Computed values

## Bi₄GeS₇ (101̄4) (P3̄m1)
r2SCAN+rVV10 results
surface energy: 0.43 J/m2

## ordered Ge₀.₁₂₅Si₀.₈₇₅ (213̄0) (P6₃mc)
r²SCAN results
surface energy: 1.36 J/m2

## Zr₂₁Si₆C₆N₂₂ (0001) (R3̄m)
r²SCAN results
surface energy: 3.06 J/m2

## MoB₂S₄ (011̄6) (P3m1)
r2SCAN+rVV10 results
remark: may be polar
surface energy: 0.88 J/m2

## alpha-GaGeTe (0001)
r2SCAN+rVV10 results
surface energy: 0.13 J/m2

## BeSc₂CO₂ (101̄0) (P6₃mc)
r²SCAN results
surface energy: 1.41 J/m2

## LiNi2Al (Fm-3m), (210) surface
r²SCAN results
surface energy: 1.88 J/m2

## FeSb₈(BF₄)₇F₃₆ (110) (Pm)
r2SCAN+rVV10 results
surface energy: 0.12 J/m2

## Pb₂MoO₄(SO₄) (I4̄), (101) facet
r2SCAN+rVV10 results
surface energy: 0.49 J/m2

## MoS₃ (201) (P2₁/m)
r2SCAN+rVV10 results
surface energy: 0.26 J/m2

## Hf3Ta2Si3B (P63/mcm), (11-20) surface
r²SCAN results
surface energy: 2.43 J/m2

## Li3Ti3Nb5Co8Si8 (Amm2), (100) surface, no spin
r²SCAN results
remark: may be polar
surface energy: 2.50 J/m2

## Zn₆As₃Br₂Cl (061) (Pbam)
r2SCAN+rVV10 results
surface energy: 0.48 J/m2

## La3Cu3Sn2Se2 (I213), (100) surface
r²SCAN results
surface energy: 0.87 J/m2

## AlZrF₇ (010) (P2₁/c)
r²SCAN results
surface energy: 0.81 J/m2

## LaNi₂Ir₃ (112̄1) (P6/mmm), no spin
r²SCAN results
surface energy: 2.13 J/m2

## LaReO4(CO3) (P21/c), (011) surface
r2SCAN+rVV10 results
surface energy: 0.53 J/m2

## TiCuAg2 (Pmmn), (010) surface
r²SCAN results
surface energy: 1.40 J/m2

## Zr₄NiGe (332) (I422), no spin
PBEsol results
surface energy: 1.95 J/m2

## NiZn4 (Im-3m), (411) surface, no spin
r²SCAN results
surface energy: 1.13 J/m2

## double perovskite La₂MgZrO₆ (112)
r²SCAN results
surface energy: 1.24 J/m2

## Hf₄AgHg₂N₂ (001) (P2/m)
r²SCAN results
surface energy: 1.02 J/m2

## Au₂SiTe₃ (100) (Cmc2₁)
r²SCAN results
surface energy: 0.05 J/m2

## Sc₃Hf₂B₄N₃ (101̄4) (P6₃mc)
PBEsol results
surface energy: 3.03 J/m2